{"compound": "a-InGaZnO4 (cooling rate 3 K/ps)", "system": "Zn atom (bonded to 4 O at 1.85 to 2.09 Å), melt-quench model no. 5, without defects", "method": "LAK on r²SCAN geometries", "remark": "such values missed their lab check; a learned potential made the glass", "⁶⁷Zn quadrupolar coupling constant C_Q [MHz]": 26.8}
{"compound": "wet-etch step in which aqueous OH⁻ breaks the Si-H bond of the silicon model cluster SiH(SiH3)2-H", "system": "microsolvated by 3 extra waters, 1 mol/L etchant, associative route", "method": "ωB97M-V/SMD//B3LYP-D4", "remark": "this method missed its lab check", "electronic energy of the product complex relative to the isolated reactants [kJ/mol]": -89.3}
{"compound": "a-InGaZnO (In:Ga:Zn = 3:1:2)", "system": "Zn atom (bonded to 4 O; 3.32 Å from the defect) at interstitial H (charge -1; as a hydroxyl; nearest metals Zn at 2.5 Å, Ga at 2.9 Å, In at 2.9 Å, Ga at 2.9 Å and In at 3.0 Å)", "method": "LAK on r²SCAN geometries", "remark": "such values missed their lab check; a learned potential made the glass; it may ionize in a larger cell; metals trap two of the electrons, and in HSE06 such forms are almost never as stable as charge +1", "⁶⁷Zn quadrupolar coupling constant C_Q [MHz]": 33.3}
{"compound": "gaseous CHCN", "method": "ωB97M-V//ωB97X-D3(BJ)", "remark": "not checked against measurements", "adiabatic electron affinity EA_ad [eV]": 1.96}
{"compound": "orthorhombic Pca2_1 ZrO2:Sc (6.25% of cation sites) with compensating vacancies on 1.56% and additional uncompensated vacancies on 1.56% of the O sites", "system": "zero external stress, single Zr30Sc2O62 SQS cell, concerted ferroelectric switching via tetragonal geometry", "method": "HSE06 on r²SCAN+rVV10 geometries", "calculated bandgap energy (at the transition state) [eV]": 2.2}
{"compound": "gas-phase ion-pair formation e⁻ + Zr(NH2)(NMe2) → Zr(NMe2)⁺ (rearranged) + NH2⁻ + e⁻", "method": "r²SCAN-D4//ωB97X-D3(BJ)", "remark": "not checked against measurements; a ground state's spin is unsure", "thermochemical reaction threshold ΔE(0 K) [eV]": 9.26}
{"compound": "SiO2 film on the Si(001) substrate in model 2", "system": "added F atom (bonded to 1 Si at 1.61 Å; 0.2 Å into the amorphous SiO2 from the interface) at a regular Si-Si bond with added 2 F (charge 0; 1.1 Å into the Si from the interface) in a stack", "method": "HSE06 ΔSCF", "remark": "atoms' shifts narrowly missed their lab check; one small model of the interface", "Si-VBM-referenced F 1s binding energy Eb with single-line calibration to experiment [eV]": 685.38}
{"compound": "Mo(110), with half a layer of O in threefold hollows (2×1)", "system": "surface Mo atom (bonded to 2 O and 10 Mo, and to Cl of the adsorbate; 1.1 Å below the adsorbate-free surface's top heavy atom; one of 2 alike) beside reacted TaCl5 (split into Cl4Ta (on Mo and O) and Cl (on Mo)), coverage 0.89 per nm²", "method": "r²SCAN+rVV10", "remark": "other products may be lower", "length of the shortest molybdenum–oxygen bond [angstrom]": 2.03, "maximum Mo–O bond length [angstrom]": 2.07, "shortest Mo–Mo bond length [angstrom]": 2.58, "longest Mo–Mo bond length [angstrom]": 3.19, "Mo–Cl bond length to the adsorbate [angstrom]": 2.87}
{"compound": "the aqueous half-reaction [Co(OH)2(H2O)4]⁺ + e⁻ ⇌ [Co(OH)2(H2O)4]", "method": "r²SCAN-D4/SMD//B3LYP-D4 with 12 explicit outer waters", "remark": "the method's mean absolute error on like measurements is 0.30 V", "standard-state reduction potential referenced to SHE [V]": 0.55}
{"compound": "gas-phase NH3⁺ formation via e⁻ + GeH2(NH3) → GeH2 + NH3⁺ + 2e⁻", "method": "B2GP-PLYP-D3(BJ)//ωB97X-D3(BJ)", "remark": "not checked against measurements", "thermochemical reaction threshold ΔE(0 K) [eV]": 10.96}
{"compound": "two-atom system of uncharged O and Cr in free space", "system": "lowest state identified, spin-unrestricted SCF", "method": "scalar-relativistic r²SCAN", "S² expectation value at an internuclear distance of 0.4 Å": 0.00, "S² expectation value at an internuclear distance of 0.45 Å": 0.00, "S² expectation value at an internuclear distance of 0.5 Å": 2.00, "S² expectation value at an internuclear distance of 0.6 Å": 2.00, "S² expectation value at an internuclear distance of 0.7 Å": 2.00, "S² expectation value at an internuclear distance of 0.8 Å": 2.00}
{"compound": "interstitial H in a stack of amorphous Al2O3 between Mo(110) electrodes", "system": "5.9 Å from the electrode's outer plane at interface 1, in the amorphous Al2O3, 8.9×10¹³ per cm²", "method": "HSE06 hybrid DFT", "remark": "one site in one model; only one void was searched; not checked against measurements", "formation energy at the Fermi energy of the electrode, using the H2 molecule as the chemical potential reference [eV]": 0.42}